{"compound": "LuTaC2", "space_group": "R-3m", "method": "DFT (r2SCAN)", "bulk modulus B_0 [GPa]": 231}